Calculations on the (010) surface of wolframite-type InVO4 (space group P2/c) (ending in 2 O over In) with DFT (r2SCAN) yield an outer atoms move out from slab middle (O) of 0.06 Å.